[rev-vdW-DF2//r2SCAN+rVV10] AlMe2Cl adsorbed on dried amorphous SiO2, with strained, exposed Si and 1.4 free OH per nm², molecularly adsorbed at 0.69 per nm² (remark: the same calculation in r2SCAN+rVV10 missed its lab check; one small patch, and a learned potential made the glass; counts from the monomer, though the vapour can be largely dimers; the surface is metastable, as it has a lower form; at best metastable, as a reacted form is lower in r2SCAN+rVV10): adsorption energy (negative if bound) = -1.60 eV
[ωB97M-V//r2SCAN+rVV10] 1-dimethylamino-2-methyl-2-propanol adsorbed on hydroxylated α-Al2O3(0001), with 15.3 bridging OH per nm², coverage 0.73 per nm², intact (remark: not checked against measurements): adsorption energy (negative if bound) = -1.13 eV
[RPBE-D3//r2SCAN+rVV10] HexSH adsorbed on Si(100)-(2×1), with one Cl on each dimer atom, molecularly adsorbed at 0.85 per nm² (remark: not checked against measurements): adsorption energy (negative if bound) = -0.44 eV
[ωB97M-V//r2SCAN+rVV10] H2S on beta-Si3N4 (0001) having 6.0 NH2/nm² plus 6.0 NH/nm², molecularly adsorbed at 0.67 per nm² (remark: not checked against measurements): adsorption energy (negative if bound) = -0.28 eV
[RPBE-D3//r2SCAN+rVV10] Sn(NMe2)4 adsorbed on amorphous HfO2 with 6.7 OH per nm², molecularly adsorbed at 0.84 per nm² (remark: not checked against measurements; one small patch, and a learned potential made the glass; at best metastable, as a reacted form is lower in r2SCAN+rVV10; a bond of the surface opens): adsorption energy (negative if bound) = -1.56 eV
[optB88-vdW//rev-vdW-DF2] CH3CN/Mo(110) adsorption system (remark: the same calculation in rev-vdW-DF2 missed its lab check): adsorption energy (negative if bound) = -3.10 eV, formation energy (against CH4(g), NH3(g) and H2(g)) = 0.19 eV